Calculated properties

Task: estimate the r2SCAN+rVV10 result for a surface Si atom (bonded to H, Si and Ge, and to F of the adsorbate; level with the adsorbate-free surface's top heavy atom) beside reacted SF4 (split into F3S (on Ge) and F (on Si)) on H/Si₀.₅Ge₀.₅(100)-(2×1) with two H per dimer, one on each atom (surface coverage 0.82 nm⁻²) (remark: one random arrangement of the alloy; other products may be lower).
Answer: d_Si-H 1.49 Å, Si–Si bond length 2.34 Å, d_Si-Ge 2.37 Å and Si(surface)-F(adsorbate) bond distance 1.61 Å

Task: estimate the r2SCAN+rVV10 result for a Si atom (in SiH; bonded to H, and to 3 Pd of the surface) of reacted SiH4 (split into SiH (on Pd) and 3 × H (on Pd)) on bare Pd(111) surface (surface coverage 0.95 nm⁻²) (remark: other products may be lower).
Answer: d_Si-H 1.49 Å, minimum Si–Pd bond distance to the substrate 2.22 Å, max. Si-Pd bond length (adsorbate-substrate) 2.28 Å and perpendicular height above the outermost heavy atom of the adsorbate-free substrate 1.6 Å

Q: What does r2SCAN+rVV10 give for a Si atom (in a molecule with no bond to the surface; bonded to H and 3 N) of intact adsorbed SiH(NMe2)3 on trimethylsilylated α-cristobalite SiO₂(101) (2.4 OSiMe3/nm², 2.4 OH/nm²) (surface coverage 0.61 nm⁻²) (remark: one of several forms of this termination)?
A: The d_Si-H is 1.48 Å, the shortest Si-N bond distance is 1.70 Å, the max. Si-N bond distance is 1.76 Å and the perpendicular height above the outermost heavy atom of the adsorbate-free substrate is 0.4 Å.

Task: estimate the r2SCAN+rVV10 result for a Si atom (in C6H18N3Si; bonded to H and 3 N, and to N of the surface) of reacted SiH(NMe2)3 (split into C6H18N3Si (on N and Si) and H (on N)) on bare β-Si3N4(0001) (coverage 0.67 per nm²) (remark: the surface is metastable, as it has a lower form; other products may be lower).
Answer: d_Si-H 1.47 Å, shortest Si-N bond distance 1.76 Å, max. Si-N bond distance 2.09 Å, adsorbate–surface Si–N bond length 1.82 Å and perpendicular height above the outermost heavy atom of the adsorbate-free substrate 1.4 Å